Relaxed structures from a DFT study of interstitial H near the interface of HfO2/SiO2 on Si0.75Ge0.25(001) strained to Si

They can include metastable forms and reference structures, such as a clean host or a free molecule. Learned potentials proposed many of the starting structures, and made any amorphous part.

A periodic cell (Ge44H9Hf66O260Si200, charge +1), relaxed in HSE06:
579
Lattice="10.8885 10.8885 0 -10.8885 10.8885 0 1.0626 -0.3853 38.1647" pbc="T T T"
O -2.57 8.123 0.138
O -8.043 13.64 0.09
O 2.86 13.634 0.074
O -2.561 19.006 0.14
Si -1.414 9.263 0.212
Si -6.848 14.744 0.238
Si -1.408 20.147 0.223
Si 1.595 1.742 0.339
Si 1.998 7.061 0.3
Si -6.819 9.387 0.302
Si 4.075 9.38 0.293
Si 4.053 14.737 0.255
Si -3.684 6.98 0.413
Si 1.62 12.616 0.36
Si -3.679 17.865 0.421
Si 2.002 17.953 0.355
Si -1.755 3.56 0.503
Si -3.401 12.679 0.512
Si 7.494 12.682 0.507
Si -1.756 14.443 0.511
Si 0.247 8.138 1.512
Si 0.243 19.029 1.54
Si 3.058 5.499 1.645
Ge -5.298 8.18 1.646
Ge 5.591 8.176 1.646
Ge -8.064 10.943 1.559
Si -2.382 10.927 1.647
Ge 2.841 10.929 1.571
Si 8.507 10.928 1.647
Si -5.218 13.662 1.629
Si 5.681 13.656 1.639
Ge -2.585 5.383 1.744
Si 3.067 16.375 1.668
Ge 0.063 2.755 1.772
Ge 0.07 13.636 1.77
Ge -2.583 16.267 1.752
Si -6.594 12.257 2.948
Ge 1.549 4.21 3.007
Si -1.075 6.782 2.962
Si -9.368 9.528 2.992
Si 1.515 9.517 2.985
Ge -3.873 9.61 2.989
Ge 7.015 9.607 2.986
Si 4.3 12.254 2.956
Ge 1.547 15.089 3.018
Si -1.079 17.665 2.977
Si -3.973 4.095 3.15
Si -6.551 6.801 3.122
Si 4.331 6.796 3.113
Si -3.979 14.978 3.148
Si -1.124 1.287 3.177
Si -1.123 12.172 3.177
Si -2.543 2.71 4.431
Si 0.194 5.504 4.445
Ge -2.482 8.149 4.352
Si -7.977 8.197 4.38
Si 2.911 8.194 4.376
Si -5.28 10.928 4.386
Si 5.614 10.926 4.391
Ge -7.959 13.619 4.362
Si -2.543 13.597 4.428
Ge 2.933 13.614 4.37
Ge -2.485 19.038 4.358
Si -5.24 5.47 4.529
Si -10.635 10.844 4.483
Si 0.256 10.839 4.48
Si -5.244 16.358 4.524
Si 0.195 16.389 4.454
Si 1.586 1.366 5.81
Si -1.159 4.092 5.784
Si 4.255 4.1 5.787
Si -3.847 6.828 5.831
Si 7.037 6.825 5.83
Si 1.564 6.85 5.756
Si -6.606 9.546 5.776
Si -1.148 9.513 5.776
Si 4.281 9.543 5.774
Si 1.585 12.249 5.812
Si -3.914 12.254 5.755
Si 6.977 12.255 5.758
Si -1.162 14.977 5.787
Si 4.257 14.989 5.791
Si 1.565 17.739 5.76
Si -1.148 20.402 5.779
Ge -2.534 10.886 7.136
Ge 8.355 10.887 7.139
Ge -5.277 13.605 7.148
Si 0.207 2.731 7.164
Si -2.483 5.467 7.178
Ge 2.901 5.477 7.162
Ge 0.181 8.145 7.175
Si -5.232 8.193 7.17
Si 5.654 8.192 7.17
Si -7.927 10.928 7.172
Si 2.962 10.925 7.173
Si 0.207 13.617 7.165
Ge 5.612 13.604 7.151
Si -2.485 16.355 7.178
Ge 2.903 16.365 7.165
Ge 0.181 19.034 7.177
Si -1.153 1.366 8.523
Ge -3.894 4.118 8.548
Si 1.539 4.103 8.55
Si -6.571 6.815 8.541
Si 4.315 6.814 8.54
Ge -9.323 9.567 8.548
Ge 1.565 9.566 8.549
Si -1.154 12.253 8.523
Ge -3.896 15.006 8.547
Si 1.538 14.991 8.55
Si -1.166 6.795 8.6
Si -3.883 9.534 8.562
Si 7.005 9.534 8.562
Si -6.598 12.256 8.587
Si 4.29 12.255 8.588
Si -1.168 17.683 8.599
Si 2.944 2.791 9.899
Si -5.263 5.469 9.947
Si 5.624 5.468 9.947
Si -2.531 8.182 9.941
Si 8.357 8.182 9.941
Si -5.2 10.914 9.935
Si 0.142 10.89 9.912
Si 5.688 10.913 9.935
Si 11.03 10.891 9.912
Si 2.943 13.679 9.9
Si 0.205 5.445 9.952
Ge -7.925 8.17 9.955
Ge 2.963 8.169 9.955
Ge -2.531 13.582 9.95
Ge 8.358 13.582 9.951
Si 0.204 16.333 9.951
Si 1.549 1.394 11.127
Si 1.548 12.282 11.126
Si -1.188 4.11 11.282
Si -3.909 6.83 11.278
Si 1.559 6.803 11.327
Si 6.979 6.83 11.278
Si -1.198 9.543 11.349
Si 9.69 9.543 11.348
Si -6.515 9.555 11.284
Si 4.373 9.554 11.285
Si -1.188 14.998 11.281
Si 1.559 17.692 11.326
Si 4.302 4.111 11.354
Si -3.89 12.227 11.397
Si 6.998 12.227 11.397
Si 4.302 15 11.354
Ge 0.168 2.654 12.542
Ge -7.934 10.99 12.501
Ge 2.954 10.99 12.5
Ge 0.167 13.542 12.542
Ge -2.562 5.475 12.683
Si 2.974 5.533 12.704
Ge -5.204 8.188 12.748
Si 0.202 8.178 12.677
Ge 5.684 8.187 12.748
Ge -2.562 16.364 12.682
Si 2.974 16.422 12.703
Si 0.202 19.066 12.676
Si -2.555 10.86 12.799
Si 8.334 10.86 12.799
Si -5.233 13.618 12.758
Si 5.655 13.619 12.758
Ge 1.56 4.072 13.88
Si -9.249 9.59 13.866
Si 1.64 9.59 13.866
Ge 1.56 14.961 13.879
Si -1.155 6.847 14.067
Si -6.607 12.217 14.066
Si -1.123 12.202 14.06
Si 4.281 12.218 14.065
Si 9.766 12.202 14.059
Si -3.91 14.992 14.146
Si 6.978 14.992 14.147
Si -1.155 17.736 14.066
Si -6.656 6.913 14.182
Si 4.233 6.912 14.183
Ge -3.856 9.518 14.346
Ge 7.032 9.518 14.346
Si 2.634 2.496 15.225
Si 0.015 5.207 15.218
Si 2.633 13.385 15.224
Si 0.015 16.096 15.218
Si 0.545 0.173 15.29
Si -2.187 2.966 15.307
Si -7.636 8.77 15.341
Si 3.254 8.77 15.341
Si 0.546 11.062 15.29
Si -2.187 13.856 15.306
Si -5.047 5.756 15.442
Si 5.842 5.755 15.443
Si -5.838 10.419 15.385
Si 5.051 10.419 15.384
Si -2.639 7.825 15.625
Si 8.249 7.825 15.626
O 1.56 1.375 15.73
O 1.56 12.264 15.729
O -1.086 4.098 15.779
O -1.085 14.988 15.779
O -3.825 6.742 15.887
O 7.064 6.742 15.887
H 0.774 5.815 16.33
H 0.774 16.703 16.33
O 3.059 3.292 16.573
O -2.733 13.093 16.645
O 8.159 13.089 16.646
O 3.058 14.181 16.573
O 0.304 10.242 16.695
O 0.303 21.131 16.695
O 2.477 8.649 16.814
H -5.598 10.846 16.793
H 5.291 10.846 16.793
O 2.475 19.537 16.814
O 5.13 5.387 16.863
O 5.126 16.279 16.861
O -1.989 8.066 17.12
O -1.99 18.954 17.121
Si 1.279 9.361 17.665
Si 1.277 20.25 17.666
Si 2.586 3.379 18.113
Si -3.029 13.6 18.149
Si 7.858 13.6 18.147
Si 2.587 14.267 18.113
O -4.423 14.419 18.076
O 6.466 14.421 18.065
O 1.066 3.979 18.228
O -0.847 5.912 18.166
O 1.068 14.868 18.23
O -0.846 16.801 18.167
Si 5.311 4.641 18.271
Si 5.311 15.529 18.268
Si -1.095 7.499 18.354
O 0.335 8.251 18.367
Si -1.096 18.388 18.356
O 0.332 19.142 18.369
O -1.668 3.472 18.632
O -1.667 14.361 18.632
O -8.222 12.794 18.743
O 2.668 12.794 18.743
O 3.821 4.216 18.781
Si -0.388 4.485 18.797
O -8.928 10.263 18.824
O 1.962 10.263 18.824
O 3.822 15.103 18.78
Si -0.388 15.374 18.798
O -3.406 12.373 19.106
O 7.475 12.378 19.108
O -4.949 5.565 19.443
O 5.937 5.567 19.447
Si -8.836 11.641 19.668
Si 2.054 11.64 19.668
O -1.865 7.745 19.79
O -1.869 18.63 19.791
O 0.548 1.255 20.04
O 0.55 12.143 20.039
O -4.227 10.071 20.128
O 6.658 10.072 20.129
O -0.177 4.71 20.372
Si -3.361 11.431 20.4
Si 7.525 11.432 20.401
O -0.177 15.599 20.374
O -1.772 11.132 20.621
O 9.113 11.134 20.617
Si -4.52 5.182 20.956
O -7.976 11.464 21.02
O 2.913 11.464 21.019
Si -4.52 16.071 20.959
Si -0.507 1.021 21.21
Si -0.504 11.91 21.211
O -3.078 15.421 21.25
O -3.078 4.534 21.252
Si -1.695 7.981 21.384
Hf -4.898 8.788 21.442
Hf 5.99 8.789 21.444
Si -1.699 18.867 21.386
O -5.624 15.047 21.594
O 5.263 15.047 21.59
O -4.53 6.652 21.661
O 6.359 6.651 21.666
O 3.237 5.761 21.832
O -0.544 8.945 21.788
O -3.834 12.1 21.784
O 7.054 12.099 21.787
O 3.235 16.65 21.828
O -0.547 19.831 21.785
Hf -1.185 4.456 21.977
Hf -1.187 15.345 21.978
O -0.865 2.404 22.057
O -6.741 8.229 22.051
O 4.149 8.228 22.058
O -0.863 13.292 22.057
O -1.574 6.568 22.231
O -3.049 8.544 22.194
O 7.838 8.545 22.197
O -1.579 17.455 22.235
O 2.838 3.15 22.33
O 1.551 7.709 22.312
O 2.835 14.039 22.327
Si 3.872 15.258 22.346
O 1.549 18.598 22.308
Si 3.875 4.37 22.352
O 0.156 0.277 22.491
Si 3.008 7.189 22.536
O 0.163 11.168 22.492
Si 3.007 18.078 22.529
O -5.474 10.249 22.729
O 5.416 10.247 22.733
Hf -7.768 11.926 22.923
Hf 3.118 11.925 22.923
O 0.377 4.801 23.308
Hf 0.694 9.237 23.291
O 0.377 15.691 23.309
Hf 0.692 20.126 23.287
O -8.298 9.961 23.443
O 2.592 9.962 23.447
Hf -3.32 6.624 23.473
Hf -3.325 17.513 23.481
Hf -4.32 11.733 23.671
Hf 6.567 11.733 23.673
O -6.011 12.817 23.729
O 4.875 12.815 23.727
O 1.576 1.821 23.881
O 1.579 12.712 23.889
O 3.831 4.597 24.009
O -4.429 5 23.985
O 3.831 15.485 24.004
O -4.431 15.889 23.991
Hf -0.461 1.544 24.101
O -2.046 4.86 24.106
Hf -0.46 12.432 24.1
O -2.046 15.746 24.109
O 3.337 7.206 24.209
O -5.017 7.598 24.206
O 5.87 7.597 24.216
O -2.492 12.867 24.16
O 8.395 12.867 24.162
O 3.336 18.095 24.203
Hf 1.833 3.83 24.332
Hf -6.45 9.188 24.275
Hf 4.44 9.185 24.28
Hf 1.834 14.721 24.33
O 0.562 7.828 24.822
O 0.56 18.716 24.818
Hf -0.475 6.031 24.881
O -2.176 7.434 24.936
O -0.257 10.614 24.892
O 10.633 10.614 24.893
Hf -0.478 16.917 24.884
O -2.174 18.317 24.944
O -4.679 10.15 25.047
O 6.212 10.15 25.052
Hf 5.036 16.801 25.138
Hf 5.03 5.911 25.152
O -7.187 11.216 25.234
O 3.703 11.219 25.239
Hf -3.398 14.49 25.174
Hf 7.49 14.49 25.171
O 0.105 3.06 25.417
O 0.103 13.954 25.416
O 1.361 5.481 25.615
O 1.363 16.372 25.613
O -4.325 12.559 25.683
O 6.559 12.562 25.682
Hf -6.363 13.072 25.86
Hf 4.524 13.072 25.859
O 2.703 3.004 26.051
O 2.701 13.903 26.059
O -5.313 14.89 26.099
O 5.575 14.894 26.097
Hf 2.145 7.313 26.167
O -7.192 8.768 26.18
O 3.697 8.771 26.184
Hf 2.139 18.209 26.154
O -4.205 6.267 26.491
O 6.689 6.262 26.495
O 3.741 6.022 26.671
O -2.288 9.763 26.675
O 8.608 9.755 26.682
O 3.74 16.905 26.655
O -1.117 5.993 26.76
O -1.107 16.88 26.768
Hf -2.597 7.576 26.931
Hf 8.294 7.566 26.941
Hf -0.369 10.424 26.943
Hf 10.524 10.429 26.943
Hf -4.068 10.645 26.901
Hf 6.827 10.633 26.906
O 1.452 0.769 27.024
O 1.27 9.119 27.032
O 1.449 11.661 27.022
O 1.27 20.004 27.033
O -2.914 3.747 27.071
Hf -7.872 10.467 27.065
Hf 3.012 10.467 27.067
O -2.911 14.632 27.072
O -0.966 1.452 27.205
O -0.963 12.342 27.203
Hf 0.929 2.709 27.311
Hf 0.921 13.597 27.302
O -6.205 11.784 27.509
O 4.677 11.797 27.516
O -4.396 8.826 27.719
O 6.501 8.817 27.72
Hf -4.384 4.912 28.05
Hf -4.388 15.797 28.056
O 1.925 6.894 28.226
O -0.925 7.928 28.175
O 1.932 17.777 28.218
O -0.92 18.804 28.197
O -3.639 12.02 28.344
O 7.252 12.02 28.338
O -0.512 3.909 28.36
O -0.51 14.792 28.37
O 2.232 3.779 28.478
Hf -2.028 13.377 28.537
Hf 8.865 13.383 28.536
O 2.221 14.667 28.497
O -5.99 14.563 28.637
O 4.89 14.57 28.635
Hf 3.376 16.347 28.598
Hf 3.365 5.465 28.651
O -2.876 6.165 28.705
O -2.868 17.046 28.709
Hf -0.942 5.855 28.897
Hf -0.937 16.739 28.908
O -5.695 6.397 28.996
O 5.208 6.388 29.005
O -8.122 9.7 29.033
O 2.758 9.704 29.032
O -0.283 10.32 29.029
O 10.617 10.318 29.03
Hf 0.818 8.503 29.133
Hf 0.826 19.39 29.132
Hf -5.306 12.765 29.359
Hf 5.589 12.762 29.351
O 0.908 1.863 29.526
Hf -5.139 8.336 29.536
Hf 5.765 8.319 29.546
O 0.919 12.732 29.531
O -3.597 14.347 29.571
O 7.282 14.339 29.567
O -5.504 10.473 29.816
O 5.396 10.468 29.804
O -7.173 12.389 30.056
O 3.731 12.379 30.073
O 0.156 6.933 30.271
Hf 2.348 13.817 30.348
O 0.188 17.812 30.285
Hf 2.344 2.969 30.359
O -1.625 12.755 30.429
O 9.253 12.75 30.427
O 2.874 5.103 30.534
O -3.537 8.209 30.534
O 7.374 8.2 30.535
O 2.901 16.025 30.528
Hf 3.605 10.34 30.675
Hf -7.302 10.37 30.679
Hf -0.013 11.352 30.746
Hf 10.878 11.37 30.738
O -1.362 4.635 30.916
O -1.344 15.54 30.942
O 0.892 9.35 31.046
O 0.899 20.237 31.046
O -6.49 8.471 31.065
O 4.406 8.464 31.051
O -5.042 13.375 31.404
O 5.841 13.383 31.408
Hf -2.968 14.121 31.552
Hf 7.921 14.117 31.554
O 1.94 0.829 31.762
O 1.051 3.675 31.825
O 1.938 11.736 31.776
O 1.081 14.595 31.799
Si -0.319 4.481 32.129
Si -3.195 8.404 32.096
Si 7.705 8.393 32.1
Si -0.294 15.38 32.143
O 3.502 3.384 32.215
O -3.84 4.913 32.24
O 3.506 14.29 32.237
O -3.819 15.799 32.249
Hf 0.253 7.853 32.301
Hf 0.256 18.759 32.297
O 2.384 7.208 32.422
O -1.742 7.834 32.359
O -1.029 10.963 32.436
O 9.866 10.976 32.436
O -1.724 18.715 32.357
O -3.447 9.945 32.487
O 7.46 9.936 32.481
Hf 2.54 16.117 32.471
O 2.404 18.12 32.462
Hf 2.501 5.179 32.616
Si -6.067 13.486 32.672
Si 4.828 13.493 32.678
O 0.337 5.8 32.772
O -3.073 12.592 32.794
O 7.797 12.583 32.788
O 0.403 16.688 32.794
O -4.416 7.584 32.91
O 6.505 7.576 32.919
O -7.67 9.838 32.874
O 3.233 9.843 32.853
O -6.646 12.008 33.041
O 4.727 5.944 33.104
Hf 4.047 7.938 33.124
Hf -6.791 7.982 33.099
Si -2.494 11.127 33.089
Si 8.398 11.126 33.084
O 4.245 12.029 33.081
O 4.705 16.833 33.098
O -1.131 3.571 33.235
Si -4.525 5.929 33.248
Si -8.151 11.362 33.154
Si 2.75 11.357 33.15
Si 6.373 5.928 33.255
O -1.08 14.459 33.252
O -5.472 14.197 34.012
O 5.411 14.213 34.027
O 0.279 8.705 34.091
O 0.271 19.62 34.088
O 1.908 0.779 34.465
O 1.947 11.655 34.484
O 2.432 5.193 34.574
O -3.725 5.844 34.662
O -2.642 10.944 34.71
O 8.237 10.945 34.707
O 2.522 16.051 34.666
O -3.705 16.717 34.667
Si -0.925 3.417 34.896
Si -0.91 14.306 34.91
O 3.406 7.601 34.975
O 3.448 18.503 34.982
H 2.875 15.255 35.106
O 0.6 2.867 35.238
O 0.63 13.765 35.256
O -1.285 4.892 35.43
O -1.641 7.449 35.402
O -2.09 13.364 35.431
O 8.766 13.376 35.42
O -1.261 15.783 35.444
O -1.631 18.332 35.405
O 3.472 2.526 35.489
Si -0.145 8.123 35.526
O 3.42 13.558 35.486
Si -5.791 13.672 35.539
Si -0.152 19.026 35.514
Si 1.942 1.946 35.599
Si -2.419 6.05 35.626
Si 2.43 6.439 35.599
Si 1.937 12.808 35.618
Si 5.108 13.68 35.551
Si -2.412 16.931 35.633
Si -3.096 12.113 35.726
Si 7.784 12.114 35.722
O -4.702 12.448 35.66
O 6.161 12.438 35.668
Si 2.468 17.427 35.663
O 0.935 17.851 35.802
O 0.923 6.965 35.871
O -0.083 9.19 36.778
O -5.456 14.657 36.794
O 5.43 14.669 36.801
O -0.057 20.058 36.786
O 1.86 1.244 37.052
O 2.832 5.87 37.068
O -3.038 5.982 37.121
O 1.906 12.098 37.057
O 2.823 16.779 37.095
O -3.025 16.865 37.128
H -5.119 9.565 37.248
O -2.788 11.655 37.23
O 8.088 11.659 37.228
H -0.212 3.611 37.345
H 5.783 9.575 37.25
H -0.212 14.499 37.353
O -6.873 7.899 37.996
O 4.021 7.904 37.982
